First-principles data

Ge5Si7 [P1], Al_{Ge} (site 5 of 5), 1-in-10 replacement by DFT (r2SCAN) (remark: doubtful: it includes the strain energy of another functional's geometry) => ΔE_sub 0.77 eV
InBSb2 [P3m1], (11-20) surface, 8.1 Å film by DFT-PBEsol => E_vac − E_CBM 4.34 eV
AlGa3As4 [Amm2], neutral H_{i}, simulation box of 32 atoms by DFT-PBE => displacement d_max of the most displaced host atom 0.486 Å
K2Na3F5 [R-3m], neutral H_{i}, simulation box of 30 atoms by DFT-PBE => total spin magnetic moment of the cell 1 μ_B, max. atomic spin moment ms 0.362 μ_B
hexagonal graphite (carbon), neutral V_{C} (site 1 of 2), 36 atoms per supercell, pure elements as reference by RPBE (remark: doubtful: it includes the strain energy of another functional's geometry) => E_form 7.65 eV
CSi3 [P3] by DFT (LDA) (remark: doubtful: it includes the strain energy of another functional's geometry) => E_f 0.17 eV per atom
PtAl2Th [Cmcm] by DFT (LDA) => density of states within about 0.4 eV of the Fermi energy 0.627 states/eV per atom
GaIn3P2As2 [P-4m2] by DFT-PBE => cell parameter a 4.208 Å, length of lattice vector c 11.92 Å
InAlPAs [R3m], Zn substituting for In, 1 in 7 by PBE+U => calculated widest band gap in the vicinity of the Fermi level 1.360 eV, calculated HOMO-LUMO energy gap ΔEHL 0.000 eV
InScN2 [R-3m], Ge_{N}, biaxial ε∥ = +1.2% in (0001) ({111} in cubic indices), 1/14 substitution by DFT-PBE (remark: doubtful: the moment doesn't fit the electron count, so bands are partly filled on this k-mesh) => total spin magnetic moment of the cell 0.880 μ_B, max. atomic spin moment ms 0.290 μ_B
PtRh [P4/mmm], (101) slab, 20.3 Å slab by r²SCAN+SOC => electron work function 5.42 eV
beta-LiAsSe2, (010) slab, 5.4 Å slab by DFT-PBEsol => mean NN distance 2.436 Å, geometric slab thickness excluding atomic radii 3.011 Å, shortest interatomic distance 2.344 Å
CaAl2Si2-type BaCd2As2 [P-3m1], (10-11) surface, 7.1 Å film by DFT-PBE => surface energy γ 0.30 J/m^2
theta-alumina by DFT-PBEsol => calculated Eg 4.54 eV; vs experiment: band gap 7.4 eV (θ)
Ge2TeSe [Pmc21], sheet, 2 layers by PBE0@PBE (remark: doubtful: the cells may differ in a second way, such as a distortion that only some of them made, so their differences needn't come from the stated change) => calculated min. direct gap 1.546 eV
titanium carbide (TiC) [P63/mmc], neutral V_{Ti}, simulation box of 32 atoms by DFT (r2SCAN) => density of states within about 0.4 eV of the Fermi energy 0.230 states/eV per atom